First-principles data

According to r2SCAN on r2SCAN+rVV10 geometries, a slab model of the orthorhombic Pca21 HfO2 (001) surface (free-standing, 6 cation layers) (P along [001], 1×2 supercell, 2 each of OH⁻ on the (+) polar surface and H⁺ on the (−) polar surface, Hf-site doping with 1 Mg plus 1 O vacancy per 52 Å² supercell, Mg in cation layer 1 counted from the (+) surface) (remark: the same calculation in r2SCAN+rVV10 missed its lab check; the doped film is only metastable with the dopants in the middle) has a segregation energy from the film's middle (negative if favorable) of -0.536 eV per Mg.